{"formula": "AlB2P3", "sg": "Cc", "xc": "DFT (r2SCAN)", "theoretical density [g/cm3]": 2.73, "formation energy ΔEcp relative to the most competing phases [meV per atom]": 197, "atomization energy per atom [eV per atom]": 4.73}
{"formula": "K2MgBeP2", "sg": "Ibam", "xc": "DFT (r2SCAN)", "theoretical density [g/cm3]": 2.16, "formation energy ΔEcp relative to the most competing phases [meV per atom]": 86, "atomization energy per atom [eV per atom]": 2.95}
{"formula": "Sc5GeS4", "sg": "I4/m", "xc": "DFT (r2SCAN)", "theoretical density [g/cm3]": 3.85, "formation energy ΔEcp relative to the most competing phases [meV per atom]": 5, "atomization energy per atom [eV per atom]": 5.49, "electronic DOS g(EF) [per eV per atom]": 0.41}
{"formula": "ZnAl", "sg": "P63/mmc", "xc": "r2SCAN+rVV10", "theoretical density [g/cm3]": 5.09, "formation energy ΔEcp relative to the most competing phases [meV per atom]": 35, "atomization energy per atom [eV per atom]": 2.68, "electronic DOS g(EF) [per eV per atom]": 0.26}